Computed values

Calculations on the MoO₂Br₂* → MoO₂Br* + Br* step on Si-terminated Mo₃Si(110) at a CH₃ precoverage of 7.4 nm⁻² (periodic surface cell of 1.35 square nanometres) with rev-vdW-DF2 (remark: the layer has a lower arrangement that the search missed; the surface itself rearranges; the layer rearranges into a higher form than its reference, and a lower one may exist) yield a Mo–Br distance in the transition state, breaking bond of 3.08 Å, a transition-state imaginary-mode wavenumber with immobile slab atoms, sign dropped of 51 cm-1, a net Bader charge of the adsorbate at the transition state of -2.79 e and a ΔZPE‡ (forward) of -0.01 eV. With DFT (r2SCAN), we obtain for vacancy-compensated Tm-doped Pca2₁ Hf₀.₅Zr₀.₅O₂, Tm on 6.25% of cation sites and vacancies on 1.56% of O sites (σ = 0, single SQS configuration, Hf₁₅Zr₁₅Tm₂O₆₃) a tr(ε^S)/3 (static, relative) of 23.4, an εa at fixed strain (static, long axis) of 20.2, an ε22(0), electronic plus ionic, at fixed strain of 24.9 and a static dielectric constant parallel to the polarization axis c at constant strain of 25.1. Calculations on the aqueous reaction HF + Hf(OH)(OSiH3)3 → SiH3(OH) + HfF(OH)(OSiH3)2 (undissociated molecules at 1 mol/L in pure water, no explicit solvent) with r2SCAN-D4/SMD//B3LYP-D4 (remark: checked against only a few measurements; the continuum hydrates HF too weakly) yield a Gibbs free energy change for the reaction at 25 °C of -37.7 kJ/mol. Calculations on the Nb-F pair (Nb_Zr–Fᵢ) in monoclinic ZrO₂ (P2₁/c) (charge -1, spin 1/2, about C1 symmetry, nucleus: O with 1 Nb at 1.99 Å and 2 Zr at 2.07 to 2.08 Å, 1.99 Å from the atom with the most spin) with PBEsol on HSE06 geometries yield an isotropic ¹⁷O hyperfine constant A_iso of 3.86 MHz, a ¹⁷O dipolar hyperfine coupling T (A∥ = a_iso + 2T) of -3.62 MHz, a ¹⁷O quadrupolar coupling constant CQ of 2.07 MHz and a site spin magnetisation (Voronoi-cell integration) of 0.035 electrons. With r2SCAN-D4//ωB97X-D3(BJ), we obtain for the homogeneous gas-phase protolytic reaction between SiHI(CH₃)₂ and HI producing SiHI₂CH₃ and CH₄ (remark: the same calculation in ωB97M-V missed its lab check on activation energies) a 298 K activation enthalpy for the singlet channel measured from the separated-reactant asymptote of 137.4 kJ/mol. Calculations on the reaction Si-O + H2 → Si-H + H-O of one molecule with one Si-O bond in low-density a-SiO₂ (for one 1.64 Å Si–O bond selected for low product energy, attacked Si coordinated by 4 O, leaving O by 2 Si, Si–O–Si angle 134°) with PBE0-D3(BJ) on r2SCAN+rVV10 geometries (remark: not checked against measurements; the glass is a bond-switching model) yield a pre-reaction complex (PRC) formation energy from the free gas molecule and the empty glass host of -0.13 eV. Calculations on a Si atom (in ClH2Si; bonded to 2 H and Cl, and to F of the surface) of reacted SiH2Cl2 (split into ClFH2Si (with F from the slab, with no bond to the surface) and Cl (on Al)) on AlN(10-10), with one F on each top Al and one H on each top N (coverage 1.08 per nm²) with r2SCAN on r2SCAN+rVV10 geometries (remark: other products may be lower) yield a ground-state partial charge on Si from Bader analysis of 2.86 e, a final-state Bader charge of Si, including the core-hole charge of 2.32 e and a Bader electrons gained by the adsorbate upon core-hole creation (overestimates the charge transfer) of 0.19. With rev-vdW-DF2, we obtain for N₂H₄* → NH₂NH* + H* on Mo(321) already carrying 10.8 × 10¹⁴ F adatoms/cm² (periodic surface cell of 1.11 square nanometres) (remark: this method missed its lab check on clean surfaces' barriers; the layer rearranges into a higher form than its reference, and a lower one may exist) a transition-state energy relative to the adsorbed reactant of 0.82 eV. Calculations on B on Si's site next to O on N's site in β-Si3N4 (P63/m) (on the N site with 3 Si neighbours at a mean 1.74 Å, net spin 1 μB at charge -1 and 0 μB at charge -2, in a metastable form at charge -1) with DD-r2SCAN + one-dimensional multiphonon theory with HSE06 coupling (remark: one charge is never the lowest (negative U); the pair isn't bound at some charges; such values missed their lab check badly, and real capture can be far faster) yield an electron capture cross section by direct multiphonon emission at 300 K for the defect in charge state -1 of 2.1e-17 cm². With hybrid DFT (HSE06), we obtain for Ga vacancy near the pseudomorphic Al₀.₅Ga₀.₅N/GaN(0001) interface (6.2 Å into the GaN from interface 1 (Ga-face (0001) GaN against Al₀.₅Ga₀.₅N), site bonded to 4 N) (remark: one site in one model; the defect moves or rebonds away from this site; a broken-symmetry spin state; this method missed its lab check) a defect effective U parameter centered on charge state +2 of 0.05 eV and a defect effective U parameter centered on charge state +1 of -0.27 eV. With r2SCAN + T-matrix and Boltzmann transport, we obtain for As at the O position (As_O) in bixbyite In₂O₃ (Ia-3) (q = +3, As relaxed off-site to a vacancy–interstitial-like geometry, no electron–phonon scattering, defect density 1e20 cm⁻³) (remark: this method missed its lab check on dopants that give free carriers; the defect's scattering is probably a little low) an average inverse relaxation time for phonon-defect scattering at 0.5 THz of 0.32 ns⁻¹, an average inverse relaxation time for phonon-defect scattering at 1 THz of 7.6 ns⁻¹, an average inverse relaxation time for phonon-defect scattering at 1.5 THz of 120 ns⁻¹, an average inverse relaxation time for phonon-defect scattering at 2 THz of 150 ns⁻¹, an average inverse relaxation time for phonon-defect scattering at 3 THz of 180 ns⁻¹ and an average inverse relaxation time for phonon-defect scattering at 4 THz of 160 ns⁻¹. Calculations on a Zn atom (bonded to 4 O; 3.81 Å from the defect) at an O vacancy (charge 0; the missing O was bonded to 1 Ga and 2 Zn; nearest metals Ga at 1.5 Å, Zn at 1.5 Å, Zn at 2.2 Å, Zn at 3.2 Å and Zn at 3.6 Å) in a-GaZnO (Ga:Zn = 1:5) with HSE06 on r2SCAN geometries (remark: such values missed their lab check; a learned potential made the glass) yield a ⁶⁷Zn C_Q of 28.4 MHz. With DFT-PBEsol, we obtain for polar orthorhombic Hf₀.₅Zr₀.₅O₂ (space group Pca2_1) with 6.25% of the cations replaced by Ge and 6.25% by Ce (0 GPa, Hf₁₄Zr₁₄Ge₂Ce₂O₆₄ quasirandom supercell, single configuration, single domain, 1-axis on the long axis, 3-axis on the polarization vector as defined from cubic fluorite) (remark: not checked against measurements) an elastic stiffness constant C11 of 298 GPa, an elastic stiffness constant C22 of 362 GPa, an elastic stiffness constant C33 of 366 GPa, an elastic stiffness constant C23 of 132 GPa, an elastic stiffness constant C13 of 104 GPa and an elastic stiffness constant C12 of 120 GPa. Calculations on the elementary step Al(CH₃)₃* + NiCl₂* → Al(CH₃)₃Cl* + NiCl* on Al-terminated NiAl(100) with harmonic transition-state theory on rev-vdW-DF2 (remark: this method missed its lab check on barriers; only an estimate, as no saddle converged; further bonds break past the saddle) yield a lg(kf/s⁻¹) at 200 °C, site-normalised, unit coverages of 10.9, a lg(kf/s⁻¹) at 300 °C, site-normalised, unit coverages of 11.3 and a lg(kf/s⁻¹) at 400 °C, site-normalised, unit coverages of 11.6. With DD-r2SCAN + one-dimensional multiphonon theory with HSE06 coupling, we obtain for N at the O position (N_O) in ordered Hf₀.₅Zr₀.₅O₂ (Pc) (O site, CN = 2 Hf + 1 Zr, ⟨d⟩ = 2.11 Å, M = 1 μB (q = +2) and 0 μB (q = +1), metastable geometry for q = +2) (remark: the host also self-traps holes; other routes probably dominate; such values missed their lab check badly, and real capture can be far faster) a direct non-radiative multiphonon capture cross-section for holes at 300 K, defect initially in charge state +1 of 3.1e-19 cm². Calculations on the reaction SbCl3(g) → SbCl2* + Cl* (dissociative adsorption) at neighbouring atoms of two dimers in one row (bare Si and bare Si) on hydrogen-passivated (2×1) reconstruction of the silicon (001) surface, outside the reaction site (2.36 nm² simulation cell) with r2SCAN+rVV10 yield a d(Sb-Si) of the new bond, product of 2.63 Å and a d(Cl-Si) of the new bond, product of 2.09 Å.